With optB88-vdW, we obtain for the (100) surface of PdGa3 (Cmcm) (5.1 Å film) (remark: doubtful: it includes the strain energy of another functional's geometry) a surface energy σ of 0.94 J/m^2.
With DFT-PBEsol, we obtain for a (101)-oriented surface of Nb2Co2In (P4/mbm) (d_slab = 5.6 Å) a surface energy σ of 2.25 J/m^2.
With DFT-r2SCAN, we obtain for a (11-20)-oriented surface of CsYSnCl6 (P312) (d_slab = 10.8 Å) (remark: doubtful: it includes the strain energy of another functional's geometry) a surface energy σ of 0.18 J/m^2.
Calculations on the (100) surface of TiCoPtGa (I-4m2) (9.6 Å film) with SCAN+rVV10 (remark: doubtful: it includes the strain energy of another functional's geometry) yield a surface energy σ of 2.74 J/m^2.
Calculations on the (110) surface of AuO (I41/a) (12.0 Å film) with DFT-PBEsol yield a surface energy σ of 0.63 J/m^2.
Calculations on a (100)-oriented surface of VCoGe (Pnma) (d_slab = 14.9 Å) with DFT-HSE06 (remark: doubtful: it includes the strain energy of another functional's geometry) yield a surface energy σ of 2.08 J/m^2.
With DFT-r2SCAN, we obtain for a (010)-oriented surface of IrPTe (Pca21) (d_slab = 6.1 Å) a surface energy σ of 0.76 J/m^2.
With DFT-HSE06, we obtain for a (110)-oriented surface of W8Ru (I4/mmm) (d_slab = 13.3 Å) (remark: doubtful: it includes the strain energy of another functional's geometry) a surface energy σ of 3.81 J/m^2.
With r2SCAN+rVV10, we obtain for a (001)-oriented surface of NiAuSn4 (P21/c) (d_slab = 6.6 Å) a surface energy σ of 0.57 J/m^2.
With PET-OMat-S (machine-learned potential), we obtain for a (10-10)-oriented surface of Ca6NiAs2 (P-62m) (d_slab = 13.6 Å) a surface energy σ of 0.35 J/m^2.
With PBEsol+D3(BJ), we obtain for a (11-20)-oriented surface of BaGaAl (P-6m2) (d_slab = 17.7 Å) (remark: doubtful: it includes the strain energy of another functional's geometry) a surface energy σ of 1.11 J/m^2.
Calculations on a (110)-oriented surface of MgSc5Ni4 (P4/mmm) (d_slab = 8.9 Å) with DFT-HSE06 (remark: doubtful: it includes the strain energy of another functional's geometry) yield a surface energy σ of 1.26 J/m^2.
Calculations on a (110)-oriented surface of Y8Al (I4/mmm) (d_slab = 14.8 Å) with rMS-RPBEl (remark: doubtful: it includes the strain energy of another functional's geometry) yield a surface energy σ of 0.98 J/m^2.
Calculations on a (110)-oriented surface of TaO2 (I41/a) (d_slab = 6.8 Å) with DFT-PBEsol yield a surface energy σ of 0.93 J/m^2.
Calculations on a (11-20)-oriented surface of RbAlPH (P63mc) (d_slab = 4.0 Å) with DFT-r2SCAN yield a surface energy σ of 0.44 J/m^2.
With DFT-r2SCAN, we obtain for a (11-20)-oriented surface of HfZrCTe (P-3m1) (d_slab = 3.5 Å) a surface energy σ of 1.23 J/m^2.